First-principles data

| crystal | case | functional | remark | avg. cation Bader charge, cation plane no. 1 [e] | avg. cation Bader charge, cation plane no. 2 [e] | avg. cation Bader charge, cation plane no. 3 [e] | avg. cation Bader charge, cation plane no. 4 [e] | avg. cation Bader charge, cation plane no. 5 [e] | avg. cation Bader charge, cation plane no. 6 [e] |
|---|---|---|---|---|---|---|---|---|---|
| parallel-plate capacitor of wurtzite-type Al0.67Sc0.33N(0001) with both Mo(110) plates grounded | 10 cation planes thick, ordered alloy with zigzag chains of the rarer cation, bcc Mo strained to fit the film, abrupt single-domain model, planes counted from the interface that the polarization points away from | r2SCAN+rVV10 | not checked against measurements | 2.18 | 2.23 | 2.23 | 2.23 | 2.23 | 2.23 |